First-principles data

compound	space group	case	theory	remark	result	lab value
Hf2Ti2VN5	R3m, no. 160	-	SevenNet-0 (machine-learned potential)	-	lowest q = 0 optical phonon frequency ν_opt (minus sign if imaginary) 71.91 1/cm	-
ordered AlP0.25As0.75	Cm, no. 8	(001) in-plane biaxial strain of -2.25%	GGA-PBEsol	-	lowest q = 0 optical phonon frequency ν_opt (minus sign if imaginary) 64.60 1/cm; average high-frequency dielectric constant 9.217; zero-frequency electronic refractive index (directional average) 3.036	-
NbW2Re	P4mm, no. 99	-	GGA-PBEsol	-	lowest q = 0 optical phonon frequency ν_opt (minus sign if imaginary) 127.1 1/cm	-
wurtzite gallium phosphide	P63mc, no. 186	-2.4% strain along [0001], no Poisson relaxation	GGA-PBEsol	-	lowest q = 0 optical phonon frequency ν_opt (minus sign if imaginary) 68.20 1/cm	-
Ag3In	P-3m1, no. 164	+2.4% equibiaxial strain in (0001), other strain components zero	PET-OMat-S (machine-learned potential)	-	lowest q = 0 optical phonon frequency ν_opt (minus sign if imaginary) 37.03 1/cm	-
monoclinic nickel diphosphide	-	(100) in-plane biaxial strain of -1.6%	MACE-MPA-0+D3(BJ) (machine-learned potential)	-	lowest q = 0 optical phonon frequency ν_opt (minus sign if imaginary) 167.4 1/cm	-
Cu2ZnO4	I41/amd, no. 141	-	r²SCAN	-	lowest q = 0 optical phonon frequency ν_opt (minus sign if imaginary) 89.29 1/cm	-
CoNiSi4	P4/mmm, no. 123	(001) in-plane biaxial strain of +1%	GGA-PBEsol	-	lowest q = 0 optical phonon frequency ν_opt (minus sign if imaginary) 177.1 1/cm	-
ScYN2	P3m1, no. 156	keeping the ScInN2 lattice	GGA-PBEsol	-	lowest q = 0 optical phonon frequency ν_opt (minus sign if imaginary) 151.6 1/cm; average high-frequency dielectric constant 6.641; zero-frequency electronic refractive index (directional average) 2.577; birefringence (n_e − n_o) 0.052	-
glaserite-type K3NaSe2O8	P-3m1, no. 164	ε_[1-100] = -3%, uniaxial	GGA-PBEsol	-	lowest q = 0 optical phonon frequency ν_opt (minus sign if imaginary) 28.18 1/cm; average high-frequency dielectric constant 2.577; zero-frequency electronic refractive index (directional average) 1.605	-
In2PAs	P-4m2	+1.2% shear strain between [110] and [001]	RPBE	-	lowest q = 0 optical phonon frequency ν_opt (minus sign if imaginary) 59.06 1/cm	-
ordered HgS0.5Se0.5	P3m1, no. 156	-	PET-OMat-S+D3(BJ) (machine-learned potential)	-	lowest q = 0 optical phonon frequency ν_opt (minus sign if imaginary) 16.19 1/cm	-
Ba2SrPbO	P4/mmm, no. 123	(001) in-plane biaxial strain of +3.6%	PET-MAD-S 1.6 (machine-learned potential)	-	lowest q = 0 optical phonon frequency ν_opt (minus sign if imaginary) 39.07 1/cm	-
α-quartz SiO2	P3221	-2.4% biaxial strain in the (0001) plane	GGA-PBE	-	lowest q = 0 optical phonon frequency ν_opt (minus sign if imaginary) 126.4 1/cm; average high-frequency dielectric constant 2.476	unstrained SiO2 (α-quartz, P3121): electronic permittivity 2.4
Sr2PbMnO6	P-3m1, no. 164	-	CHGNet 0.3.0 (machine-learned potential)	not the ground state	lowest q = 0 optical phonon frequency ν_opt (minus sign if imaginary) -94.42 1/cm	-
InAl2Sb3	P3m1, no. 156	ε_[1-100] = +0.5%, uniaxial	GGA-PBE	-	lowest q = 0 optical phonon frequency ν_opt (minus sign if imaginary) 37.01 1/cm	-
InGaB2N4	P-42m, no. 111	-	GGA-PBE	-	lowest q = 0 optical phonon frequency ν_opt (minus sign if imaginary) 174.8 1/cm; average high-frequency dielectric constant 6.481	-
Hf2Nb3CN4	Immm	-	PET-OMAD-S (machine-learned potential)	-	lowest q = 0 optical phonon frequency ν_opt (minus sign if imaginary) -41.31 1/cm	-
Al2O2Te	I4/mmm, no. 139	-	MACE-MPA-0 (machine-learned potential)	-	lowest q = 0 optical phonon frequency ν_opt (minus sign if imaginary) -78.13 1/cm	-
cubic barium zirconate	Pm-3m, no. 221	(001) in-plane biaxial strain of -2.25%	GGA-PBE	-	lowest q = 0 optical phonon frequency ν_opt (minus sign if imaginary) 61.29 1/cm; average high-frequency dielectric constant 4.869	unstrained BaZrO3 (Pm-3m): electronic permittivity 4
InGaSe2	P4/mmm	-	GGA-PBEsol	-	lowest q = 0 optical phonon frequency ν_opt (minus sign if imaginary) 52.22 1/cm	-
ordered AlP0.5As0.5	P3m1, no. 156	-	PET-OMAD-S (machine-learned potential)	-	lowest q = 0 optical phonon frequency ν_opt (minus sign if imaginary) 79.57 1/cm	-
Mg2SnSiP4	C2, no. 5	-	MACE-MPA-0 (machine-learned potential)	-	lowest q = 0 optical phonon frequency ν_opt (minus sign if imaginary) 70.59 1/cm	-
AuAgO8Br2	R3m, no. 160	-	MACE-MPA-0+D3(BJ) (machine-learned potential)	-	lowest q = 0 optical phonon frequency ν_opt (minus sign if imaginary) -68.31 1/cm	-
TaGa3	I4/mmm	-	GGA-PBE	-	lowest q = 0 optical phonon frequency ν_opt (minus sign if imaginary) 81.09 1/cm	-
ZrTaCSi	R3m, no. 160	-	MACE-MPA-0 (machine-learned potential)	-	lowest q = 0 optical phonon frequency ν_opt (minus sign if imaginary) 100.4 1/cm	-
HgZrTa2O8	Cm, no. 8	-	SevenNet-0+D3(BJ) (machine-learned potential)	-	lowest q = 0 optical phonon frequency ν_opt (minus sign if imaginary) 28.38 1/cm	-
CoPtNi2	Pmmm, no. 47	-	SevenNet-l3i5 (machine-learned potential)	-	lowest q = 0 optical phonon frequency ν_opt (minus sign if imaginary) 106.0 1/cm	-
Pt3NiGeSi3	Pm, no. 6	-	MACE-MPA-0 (machine-learned potential)	-	lowest q = 0 optical phonon frequency ν_opt (minus sign if imaginary) 48.93 1/cm	-
LuScSi2O7	C2, no. 5	-	SevenNet-l3i5 (machine-learned potential)	-	lowest q = 0 optical phonon frequency ν_opt (minus sign if imaginary) 117.5 1/cm	-
Zn2PI	P3m1, no. 156	-	LDA	-	lowest q = 0 optical phonon frequency ν_opt (minus sign if imaginary) 39.35 1/cm	-
Mg2PCl	R3m, no. 160	-	GGA-PBE	-	lowest q = 0 optical phonon frequency ν_opt (minus sign if imaginary) 68.79 1/cm	-